DFT results

crystal & system & functional & DMFT reflectance at 633 nm [%] & absorption coefficient at a wavelength of 633 nm from dynamical mean-field theory [per μm] & photon energy at which an insulator's DMFT absorption coefficient reaches 5 μm⁻¹ [eV] & α$_{sol}$ (200 nm film, DMFT) [%] \\
\hline
inverse trirutile WV$_2$O$_6$ & double counting: following, bands: r2scan, kelvin: 600, wavelength: 633 & r²SCAN+DMFT at 600 K with no U on the anions & 19 & 11.0 & 0.8 & 83 \\